First-principles data

Q: What does HSE06 ΔSCF on r2SCAN+rVV10 geometries give for a surface Ga atom (bonded to 4 O; 2.5 Å below the surface's top heavy atom; one of 2 alike) of non-crystalline InGaZnO4 carrying 6.9 OH per nm² of surface (remark: its lab check passed, but had no case like this; one small patch, and a learned potential made the glass; the surface is metastable, as it has a lower form)?
A: The Ga 2p3/2 CLS relative to the substrate component is 0.54 eV.